Cr2Na2O8Pd [P-1] by r2SCAN => E_g (r2SCAN, no SOC) 1.22 eV
BrO2RaSb [Cmcm] by r2SCAN => E_g (r2SCAN, no SOC) 2.98 eV